First-principles data

Within HSE06, polar orthorhombic (Pca21) Hf0.5Zr0.5O2 with La on 3.12% of the cation sites and F on 1.56% of the anion sites (stress-free, one quasi-random Zr16Hf15LaO63F cell) is found to have a mean static permittivity (at fixed strain) of 23.2, a static permittivity along the long axis a (at fixed strain) of 20.0, a static permittivity along b (at fixed strain) of 25.0 and a static permittivity along the polar axis c (at fixed strain) of 24.6.
wurtzite GaN doped with 8.33% Sc on the cation sites ((0001) film at -1% biaxial strain, one quasi-random Ga44Sc4N48 cell, single domain) was studied in r2SCAN+rVV10 (remark: not checked against measurements), where its elastic constant C11 equals 354 GPa, its elastic constant C12 equals 152 GPa, its elastic constant C13 equals 113 GPa, its elastic constant C33 equals 376 GPa and its elastic constant C44 equals 87 GPa.
Ta on Si's site in beta-Si3N4 (space group P63/m) (net spin 0 μB at charge -1 and 1 μB at charge -2) was studied in HISS (remark: the spin is unsure; this method missed its lab check), where its transition level above valence band (-1/-2) equals 5.69 eV and its transition level below conduction band (-1/-2) equals 0.94 eV.
Within PBEsol, vacancies created by randomly removing Si atoms in pentamolybdenum trisilicide (space group I4/mcm, tetragonal) (6.2 per 100 lattice sites, or 17% of the Si sites) is found to have a density of states at the Fermi level of 0.67 states/(eV atom).
Within transition-state theory on rev-vdW-DF2//r2SCAN+rVV10, the reaction O-[C3H9Si]* + HfCp2Cl2 → O-Hf(C5H5)2Cl* + [C3H9Si]Cl (HfCp2Cl2 = dichlorobis(cyclopentadienyl)hafnium) at a full inhibitor layer of (dimethylamino)trimethylsilane (bound by SiMe3(NMe2) + H* → SiC3H9* + C2H7N; 2.8 per nm²), less one molecule per cell, on amorphous SiO<sub>2</sub> with 4.1×10¹⁴ OH/cm² (1.45 nm² cell, gas at 10 Pa) (remark: not checked against measurements; a higher saddle may lie on the way; one patch of a glass that a learned potential made; the slab has a lower form; with estimated vibrations) is found to have a log10 of the rate constant of the reaction from the adsorbed state in s⁻¹ (250 °C) of -18.1.
Within RPBE ΔSCF on r2SCAN+rVV10 geometries, an O atom (bonded to 2 H, and to Cu of the surface) of intact adsorbed H2O on bare Cu(111) (coverage 1.14 per nm²) is found to have a core-level O 1s binding energy (from the Fermi level, calibrated to one measured line) of 533.15 eV.
An O atom (bonded to 1 In and 2 Ga; 2.60 Å from the defect) at interstitial H (charge +1; as a hydroxyl; nearest metals Ga at 2.4 Å, Zn at 2.5 Å, Ga at 3.2 Å, In at 3.3 Å and In at 3.6 Å) in amorphous oxide with a metal composition of In:Ga:Zn = 1:1:2 was studied in r2SCAN (remark: not checked against measurements; a learned potential made the glass; without the cell's charged background, about 0.2 eV higher per unit of positive charge; with the core hole its sign may differ), where its initial-state O 1s binding-energy shift (relative to its element's mean in the defect-free film) equals 0.92 eV and its initial-state O 1s binding-energy shift (relative to the same atom without the defect) equals 0.14 eV.
m-ZrO<sub>2</sub> (space group P21/c) with substitutional Al at 3.12% and Sc at 3.12% of cation sites plus charge-compensating vacancies at 1.56% of O sites (stress-free, one quasi-random Zr30AlScO63 cell) was studied in r2SCAN+rVV10, where its mean Born effective charge of Al equals 3.34 e, its mean Born effective charge of Zr equals 5.26 e, its mean Born effective charge of Sc equals 3.98 e and its mean Born effective charge of O equals -2.62 e.
Within r2SCAN, H at the Σ11 (113)[1-10] STGB of Rh (fcc) (interstitial, 2.78 solute atoms per nm²) is found to have a shortest H-Rh distance of 1.88 Å, a Bader charge of the H solute of -0.09 e and an expansion normal to the boundary, relative to the clean one of 0.04 Å.
A F<sub>i</sub>-H<sub>i</sub> pair in baddeleyite (zirconia) (charge -1, spin 1/2, about C1 symmetry, nucleus: Zr with 7 O at 2.06 to 2.23 Å, 3.42 Å from the atom with the most spin) was studied in PBEsol on HSE06 geometries (remark: hardly checked against measurements for such a metal; this charge is never the stable one; much of the isotropic part may be the PAW potential's error; the isotropic part is numerically unsure by about 3 MHz; the orbital term is left out, and may be large; the isotropic part lacks core polarization), where its isotropic ⁹¹Zr hyperfine coupling a equals -1.56 MHz.
a substrate-free HfO<sub>2</sub> film with a thickness of 6 cation layers, cut parallel to the (001) plane of the polar Pca21 crystal (polar axis c, with 1 × (F⁻ added on the positive face and H⁺ added on the negative face) per 26 Å² cell) was studied in HSE06 on r2SCAN+rVV10 geometries (remark: not checked against measurements; rough, as the bare film leaves this phase), where its energy change from the bare film (per pair of charges put on the faces, taking up HF, negative if favorable) equals -0.596 eV.
the aqueous cleavage of the Si-O bond of Si(OH)-O at a bridgehead of the cage Si(OSiH2O)3SiH (a cluster model of SiO2) by H3PO4 (3 further explicit waters, etchant at 1 mol/L, associative path) was studied in r2SCAN-D4/SMD//B3LYP-D4 (remark: this method missed its lab check), where its Gibbs energy of the reactant complex relative to the separated reactants (25 °C) equals 14.6 kJ/mol, its Gibbs energy of the first transition state relative to the separated reactants (Si-O forms, 25 °C) equals 58.2 kJ/mol, its Gibbs energy of the intermediate relative to the separated reactants (adduct, 25 °C) equals 47.8 kJ/mol, its Gibbs energy of the second transition state relative to the separated reactants (Si-O breaks and H transfer, 25 °C) equals 65.6 kJ/mol and its Gibbs energy of the product complex relative to the separated reactants (25 °C) equals 12.0 kJ/mol.